Calculated properties

Task: estimate the transition-state theory on HSE06-D3(BJ)//r2SCAN+rVV10 result for the reaction N-H* + MoCl5 → N-MoCl4* + HCl at a full inhibitor layer of HCOOH (bound by HCOOH + NH2* → CHO2* + NH3; 4.3 per nm²), less one molecule per cell, on non-crystalline Si3N4 with 4.3 surface NH2 and 4.3 surface NH per square nanometer (cell footprint 1.16 nm², gas pressure set to 10 Pa) (remark: not checked against measurements; its edge-sharing tetrahedra may be unusually reactive; one patch of a glass that a learned potential made; the slab has a lower form; with estimated vibrations).
Answer: log10 of the net turnover frequency in s⁻¹ at 250 °C, neglecting competing reactions 0.8, log10 of the net turnover frequency in s⁻¹ at 400 °C, neglecting competing reactions 0.6 and log10 of the net turnover frequency in s⁻¹ at 550 °C, neglecting competing reactions 0.4

Task: estimate the transition-state theory on rev-vdW-DF2//r2SCAN+rVV10 result for the reaction WF6 → WF5* + F* at a full inhibitor layer of bis(dimethylamino)dimethylsilane (bound by SiMe2(NMe2)2 + H* → SiC4H12N* + C2H7N; 2.1 per nm²), less one molecule per cell, on amorphous SiO2 with 4.1 OH/nm² (cell footprint 1.45 nm², gas pressure set to 10 Pa) (remark: not checked against measurements; a product has no bond to the surface, and might desorb; one patch of a glass that a learned potential made; the reference layer relaxed to a lower form; the slab has a lower form; with estimated vibrations).
Answer: log10 of the net turnover frequency in s⁻¹ at 250 °C, neglecting competing reactions -16.0, log10 of the net turnover frequency in s⁻¹ at 400 °C, neglecting competing reactions -12.7 and log10 of the net turnover frequency in s⁻¹ at 550 °C, neglecting competing reactions -10.6

Q: What does transition-state theory on rev-vdW-DF2//r2SCAN+rVV10 give for the reaction O-H* + HfCpCl3 → O-Hf(C5H5)Cl2* + HCl (HfCpCl3 = trichloro(cyclopentadienyl)hafnium) at a full inhibitor layer of (dimethylamino)trimethylsilane (bound by SiMe3(NMe2) + H* → SiC3H9* + C2H7N; 2.5 per nm²) on amorphous HfO2 with 6.7 OH/nm² (cell footprint 1.19 nm², gas pressure set to 10 Pa) (remark: not checked against measurements; from a constrained structure, not a true saddle; one patch of a glass that a learned potential made; with estimated vibrations)?
A: The log10 of the net turnover frequency in s⁻¹ at 150 °C, neglecting competing reactions is -14.7, the log10 of the net turnover frequency in s⁻¹ at 250 °C, neglecting competing reactions is -12.5 and the log10 of the net turnover frequency in s⁻¹ at 350 °C, neglecting competing reactions is -10.9.

Q: What does transition-state theory on ωB97M-V//r2SCAN+rVV10 give for the reaction [C2H5O]* + Ru(tmm)(CO)3 → [C2H5O]Ru(tmm)(CO)2* + CO (Ru(tmm)(CO)3 = tricarbonyl(trimethylenemethane)ruthenium) at a full inhibitor layer of ethanol (bound by EtOH + OH* → C2H5O* + H2O; 5.4 per nm²), less one molecule per cell, on amorphous Al2O3 with 7.2 OH/nm² (cell footprint 1.11 nm², gas pressure set to 10 Pa) (remark: not checked against measurements; a spectator ligand has slipped on or left its metal; from a constrained structure, not a true saddle; one patch of a glass that a learned potential made; the separated products may be too high; the slab has a lower form; the true top may be higher; with estimated vibrations)?
A: The log10 of the net turnover frequency in s⁻¹ at 150 °C, neglecting competing reactions is -19.0, the log10 of the net turnover frequency in s⁻¹ at 250 °C, neglecting competing reactions is -15.7 and the log10 of the net turnover frequency in s⁻¹ at 350 °C, neglecting competing reactions is -13.4.

Task: estimate the transition-state theory on optB88-vdW//r2SCAN+rVV10 result for the reaction Mo(NtBu)2(NMe2)2 → Mo(NtBu)(NMe2)2* + NtBu* (Mo(NtBu)2(NMe2)2 = bis(tert-butylimido)bis(dimethylamido)molybdenum) at a full inhibitor layer of (dimethylamino)trimethylsilane (bound by SiMe3(NMe2) → SiC5H14N* + ½ H2; 2.0 per nm²) on pristine W(110) (cell footprint 1.48 nm², gas pressure set to 10 Pa) (remark: not checked against measurements; from a constrained structure, not a true saddle; its electronic state is in doubt; the final products' energy is unknown; the inhibitors move aside, over an unknown barrier; with estimated vibrations).
Answer: log10 of the net turnover frequency in s⁻¹ at 150 °C, neglecting competing reactions -64.9, log10 of the net turnover frequency in s⁻¹ at 250 °C, neglecting competing reactions -53.7 and log10 of the net turnover frequency in s⁻¹ at 350 °C, neglecting competing reactions -46.2

Task: estimate the transition-state theory on r2SCAN+rVV10 result for the reaction HfCp(NMe2)3 → Hf(C5H5)(NMe2)2* + NMe2* (HfCp(NMe2)3 = (cyclopentadienyl)tris(dimethylamido)hafnium) at a full inhibitor layer of 3-hexyne (bound by hexyne → C6H9* + ½ H2; 3.2 per nm²), less one molecule per cell, on bare Ru(0001) (1.57 nm² cell, gas at 10 Pa) (remark: not checked against measurements; the product can fall back, so it assumes a further step that takes 1 s; with estimated vibrations).
Answer: log10 of the net turnover frequency in s⁻¹ at 150 °C, neglecting competing reactions -28.5, log10 of the net turnover frequency in s⁻¹ at 250 °C, neglecting competing reactions -26.9 and log10 of the net turnover frequency in s⁻¹ at 350 °C, neglecting competing reactions -25.9